LiAgScAlSe4 (Ama2) by WC (remark: doubtful: it includes the strain energy of another functional's geometry) -> energy per atom referenced to the I-4 atomic arrangement 67.71 meV per atom
Ni2RuTaO6 (R3) by OFR2 -> total magnetic moment per atom 0.1 μB/atom
TiMnRuAl (F-43m), spins up-up-down-down by mBEEF (remark: doubtful: it includes the strain energy of another functional's geometry) -> energy difference ΔE with respect to the FM-initialised solution 102.3 meV per Mn atom
Gd2CN2O2 (P-3m1), +0.75% biaxial strain in the (0001) plane by DD-RSH-CAM -> largest on-site spin moment 6.984 μ_B
C31H19N3 (Cc), at 3 GPa by LDA -> electron band mass 4.07 mₑ
ordered Ga0.5Al0.5P0.5Sb0.5 (P3m1) by GGA-PBEsol -> K0 62 GPa
CdAs2 (I4122), -1% biaxial strain in the (110) plane by WC -> strain energy Es 1.813 meV per atom, average in-plane stress (σxx + σyy)/2 (tensile > 0) -1.096 GPa
Pb4Sn3S7 (Imm2) by HSE12 (remark: doubtful) -> directionally averaged hole effective mass (harmonic mean) 0.100 mₑ